Simulation summary

BaZn2O3 (Cmc21); HSE06 hybrid DFT; calculated least direct gap 3.54 eV; density 5.82 g/cm³; energy above competing phases 9 meV/atom